First-principles data

a 3-atom W cluster on bare IrO2(110), lowest flat-lying form by r2SCAN+rVV10 (remark: may include a change of the surface itself; the thin slab distorts) -> r_min(W-W) within the cluster 2.31 Å, d_min to surface O 1.95 Å, sum of the Bader charges of the cluster atoms 3.61 e, net spin magnetisation of the cluster by Hirshfeld partitioning 1.7 Bohr magnetons, cluster/support interaction energy with the isolated cluster kept at its adsorbed geometry (positive for attraction) 15.60 eV